DFT results

## amorphous InGaZnO4 with a low mass density of 4.75 g cm⁻³, In atom (bonded to 5 O at 2.04 to 2.29 Å), pristine, quenched model 7
HSE06 on r2SCAN geometries results
remark: such values missed their lab check, which had only other elements; a learned potential made the glass; the sign means little, as η is near 1
quadrupole coupling constant C_Q of ¹¹⁵In: 169 MHz

## amorphous multicomponent oxide with In, Ga and Zn cations in a mole ratio of 5:1:6, In atom (bonded to 4 O at 2.03 to 2.10 Å), pristine, quenched model 2
HSE06 on r2SCAN geometries results
remark: such values missed their lab check, which had only other elements; a learned potential made the glass
quadrupole coupling constant C_Q of ¹¹⁵In: -186 MHz

## amorphous InZnO_x (In/Zn = 5/1), In atom (bonded to 5 O; 2.68 Å from the defect) at interstitial H (charge -1; as a hydroxyl; nearest metals In at 2.7 Å, In at 2.8 Å, In at 2.8 Å, In at 2.8 Å and In at 2.9 Å)
r2SCAN results
remark: such values missed their lab check, which had only other elements; a learned potential made the glass; metals trap two of the electrons, and in HSE06 such forms are almost never as stable as charge +1; includes a lasting rearrangement of the glass
quadrupole coupling constant C_Q of ¹¹⁵In: 159 MHz
asymmetry ηQ of the quadrupole coupling tensor: 0.83

## amorphous In-Ga-Zn oxide (In:Ga:Zn = 3:1:1), In atom (bonded to 5 O; 2.92 Å from the defect) at interstitial H (charge -1; as a hydroxyl; nearest metals In at 2.7 Å, In at 2.8 Å, In at 2.9 Å, In at 3.0 Å and Zn at 3.1 Å)
r2SCAN results
remark: such values missed their lab check, which had only other elements; a learned potential made the glass; metals trap two of the electrons, and in HSE06 such forms are almost never as stable as charge +1; includes a lasting rearrangement of the glass; the sign means little, as η is near 1
quadrupole coupling constant C_Q of ¹¹⁵In: 190 MHz
asymmetry ηQ of the quadrupole coupling tensor: 0.97